Simulation summary

Q: What does PBEsol give for LiTaO₃ (lithium tantalum oxide) (R3c, no. 161) (LiNbO₃-type phase, under pure shear stress on (0001) along [1̄100])?
A: The true shear stress (at 1.4% shear strain) is 1.32 GPa, the true shear stress (at 3.5% shear strain) is 3.37 GPa, the true shear stress (at 7% shear strain) is 6.77 GPa, the true shear stress (at 10.5% shear strain) is 9.77 GPa, the true shear stress (at 14% shear strain) is 12.1 GPa and the true shear stress (at 15.8% shear strain) is 12.6 GPa.

Task: estimate the r²SCAN result for a periodically ordered alloy containing 1 B_Ga per 8 Ga lattice sites in GaAs (gallium arsenide) (F4̄3m, no. 216) (electrically neutral F4̄3m cell of Ga₇BAs₈, shear loading along [112̄] on (111), fully relaxed apart from the imposed shear).
Answer: true shear stress (at 21% shear strain) 5.89 GPa, true shear stress (at 24.5% shear strain) 6.26 GPa, true shear stress (at 28% shear strain) 6.48 GPa, true shear stress (at 31.5% shear strain) 6.52 GPa, true shear stress (at 35% shear strain) 6.47 GPa and true shear stress (at 38.5% shear strain) 6.43 GPa

Q: What does RPBE give for TaN (tantalum nitride) (Fm3̄m, no. 225) (under (111)[112̄] shear, all other stress components relaxed) (remark: in r2SCAN the structure is unstable, or nearly so, even before it's strained)?
A: The true shear stress (at 1.4% shear strain) is 1.45 GPa, the true shear stress (at 3.5% shear strain) is 3.74 GPa, the true shear stress (at 7% shear strain) is 6.83 GPa, the true shear stress (at 8.8% shear strain) is 8.25 GPa, the true shear stress (at 9.6% shear strain) is 8.51 GPa and the true shear stress (at 10.5% shear strain) is 8.22 GPa.

Q: What does r²SCAN give for SiO₂ (P3₁21, no. 152) (α-quartz structure, (0001)[1̄21̄0] shear, all other stress components relaxed) (remark: the indices depend on the axes' setting, which may be turned 180° about c from the usual one; past the first instability in r2SCAN)?
A: The true shear stress (at 14% shear strain) is 7.28 GPa and the true shear stress (at 14.4% shear strain) is 7.48 GPa.

Task: estimate the PBEsol result for NbN (Fm-3m) (in shear on (001) along [110], other stresses relaxed) (remark: in r2SCAN the structure is unstable, or nearly so, even before it's strained).
Answer: true shear stress (at 17.5% shear strain) 11.5 GPa, true shear stress (at 21% shear strain) 13.2 GPa, true shear stress (at 24.5% shear strain) 15.5 GPa, true shear stress (at 28% shear strain) 18.4 GPa, true shear stress (at 31.5% shear strain) 22.0 GPa and true shear stress (at 35% shear strain) 25.6 GPa

Task: estimate the PBEsol result for Fe (Im3̄m, no. 229) (under (112)[1̄1̄1] shear, all other stress components relaxed) (remark: functionals differ widely for this metal).
Answer: true shear stress (at 1.4% shear strain) 1.23 GPa, true shear stress (at 3.5% shear strain) 2.93 GPa, true shear stress (at 7% shear strain) 5.42 GPa, true shear stress (at 10.5% shear strain) 7.26 GPa, true shear stress (at 14% shear strain) 8.22 GPa and true shear stress (at 17.5% shear strain) 8.76 GPa

Task: estimate the PBEsol result for a periodically ordered alloy containing 1 Sc_Al per 4 Al lattice sites in AlN (aluminum nitride) (P6₃mc, no. 186) (wurtzite, charge-neutral Al₃ScN₄ cell, space group P3m1, Sc occupying entire (0001) planes, (101̄0)[1̄21̄0] shear with all other stress components relaxed).
Answer: true shear stress (at 19.3% shear strain) 11.9 GPa, true shear stress (at 21% shear strain) 11.8 GPa, true shear stress (at 21.9% shear strain) 11.6 GPa, true shear stress (at 22.8% shear strain) 11.3 GPa and true shear stress (at 24.5% shear strain) 10.5 GPa

Q: What does r²SCAN give for Pt (Fm3̄m, no. 225) (under (111)[112̄] shear, all other stress components relaxed) (remark: a lower, probably false magnetic state was set aside; so low a stress is rough, and there may be a later peak; run without spin, though a magnetic state lies lower at the highest stress; sensitive to the electronic smearing)?
A: The true shear stress (at 1.4% shear strain) is 0.56 GPa, the true shear stress (at 2.4% shear strain) is 0.85 GPa, the true shear stress (at 3% shear strain) is 0.95 GPa, the true shear stress (at 3.5% shear strain) is 1.02 GPa, the true shear stress (at 4.4% shear strain) is 1.07 GPa and the true shear stress (at 5.2% shear strain) is 1.05 GPa.